First-principles data

r²SCAN gives a (10-11) slab of Co5Ge3 (P63/mcm) (9.3 Å film) a net magnetic moment of 0.78 μB/atom.

GGA-PBEsol gives a (010) slab of SrAgCrTe3 (P21/m) (6.3 Å film) a net magnetic moment of 0.50 μB/atom.

r²SCAN gives a neutral Kr interstitial in H4CoO2Br2 (C2/m) (27-atom cell, from the pure elements) (remark: doubtful: it includes the strain energy of another functional's geometry) a formation energy of 1.68 eV.

r²SCAN gives a (001) slab of LaAlGe2 (Cmcm) (11.8 Å film) a density of states within about 0.2 eV of the Fermi level of 0.401 states/eV per atom.

rVV10 predicts that ZrSn2S2Se4 (C2/m) has a shear modulus (Hill average) of 15.77 GPa, a Young's modulus (Hill average) of 40.84 GPa and a Poisson's ratio (Hill average) of 0.294.

r²SCAN predicts that the (110) surface of Ta4Ru3Al (P4/mmm) (8.5 Å film) has a surface energy of 2.14 J/m2.

r²SCAN gives a neutral La-on-Rh antisite in LaRh2Zn3 (P6/mmm) (36-atom cell) a mean outward shift of the defect site's first shell of neighbours of 0.225 Å and a largest shift of a host atom of 0.227 Å.

GGA-PBEsol predicts that substitutional tellurium on the copper site in chalcopyrite copper aluminum disulfide (I-42d) (1 in 8) (remark: doubtful) has a net spin moment of the cell of 0.333 μB and a largest spin moment on one atom of 0.076 μB.